Simulation summary

crystal  symmetry  method  volume [Å³/atom]
CoPt<sub>2</sub>Pd  P-1  hybrid DFT (HSE06)  14.6
ZrAgCu  I4mm  DFT (r2SCAN)  17.1